HSE predicts that an Au_Ga center in GaP (charge -1, spin 1/2, about Cs symmetry, nucleus: P with 3 Ga at 2.33 to 2.35 Å and 1 Au at 2.42 Å, with the most spin) (remark: the isotropic part lacks core polarization) has an isotropic ³¹P hyperfine coupling a of 279 MHz and an axial ³¹P hyperfine coupling b (A∥ = a + 2b) of 103 MHz.

DD-PBE0 on HSE06 geometries predicts that an O_P-O_P pair in InP (charge +1, spin 1/2, about Cs symmetry, nucleus: P with 4 In at 2.55 to 2.58 Å, 6.14 Å from the atom with the most spin) (remark: this charge is never the stable one; the isotropic part lacks core polarization) has an isotropic ³¹P hyperfine coupling a of 5.39 MHz and an axial ³¹P hyperfine coupling b (A∥ = a + 2b) of 3.74 MHz.

r²SCAN on HSE06 geometries gives a P_Ge-Hf_Ge pair in hexagonal GeO₂ (charge 0, spin 1/2, about C1 symmetry, nucleus: P with 4 O at 1.53 to 1.56 Å, part of the defect, 3.55 Å from the atom with the most spin) (remark: this charge is never the stable one; the isotropic part lacks core polarization) an isotropic ³¹P hyperfine coupling a of -4.84 MHz and an axial ³¹P hyperfine coupling b (A∥ = a + 2b) of 1.54 MHz.

PBEsol on HSE06 geometries gives N on O's site next to P on Si's site in HfSiO4 (space group I41/amd) (charge -1, spin 1/2, about C1 symmetry, nucleus: P with 3 O at 1.55 to 1.58 Å and 1 N at 1.56 Å, part of the defect, 3.65 Å from the atom with the most spin) (remark: this charge is never the stable one; not a gapped ground state in this method; the isotropic part lacks core polarization; in a test radical the isotropic part was over 25% off the all-electron value) an isotropic ³¹P hyperfine coupling a of 6.82 MHz and an axial ³¹P hyperfine coupling b (A∥ = a + 2b) of 4.48 MHz.

PBEsol on HSE06 geometries predicts that a Ti_Si-P_Si pair in 4H-SiC (4H polytype, charge 0, spin 1/2, on the quasi-cubic site of Si and the quasi-cubic site of Si, about C1 symmetry, nucleus: P with 4 C at 1.75 to 1.83 Å, part of the defect, 3.16 Å from the atom with the most spin) (remark: the isotropic part lacks core polarization; in a test radical the isotropic part was over 25% off the all-electron value) has an isotropic ³¹P hyperfine coupling a of 251 MHz and an axial ³¹P hyperfine coupling b (A∥ = a + 2b) of 4.55 MHz.

DD-PBE0 on HSE06 geometries predicts that a P_Si-Mg_Si pair in β-Si₃N₄ (charge +1, spin 1, about C1 symmetry, nucleus: P with 4 N at 1.57 to 1.69 Å, part of the defect, 3.58 Å from the atom with the most spin) (remark: the isotropic part lacks core polarization) has an isotropic ³¹P hyperfine coupling a of -2.67 MHz and an axial ³¹P hyperfine coupling b (A∥ = a + 2b) of 0.47 MHz.

r²SCAN on HSE06 geometries gives a V_Ge-P_Ge pair in Ge (at the measured lattice, charge 0, spin 1/2, about Cs symmetry, nucleus: P with 3 Ge at 2.38 Å, part of the defect, 3.75 Å from the atom with the most spin) (remark: probably depends on the cell's size; sensitive to the k-mesh; rough, as it's sensitive to the k-mesh; the isotropic part lacks core polarization) an isotropic ³¹P hyperfine coupling a of 9.35 MHz and an axial ³¹P hyperfine coupling b (A∥ = a + 2b) of 0.34 MHz.

DD-PBE0 on HSE06 geometries gives a P_Si-F_O pair in sinoite (Si₂N₂O) (charge -1, spin 1/2, about C1 symmetry, nucleus: P with 3 N at 1.74 to 2.13 Å and 1 Si at 2.49 Å, part of the defect and with the most spin) (remark: this charge is never the stable one; the isotropic part lacks core polarization) an isotropic ³¹P hyperfine coupling a of 258 MHz and an axial ³¹P hyperfine coupling b (A∥ = a + 2b) of 186 MHz.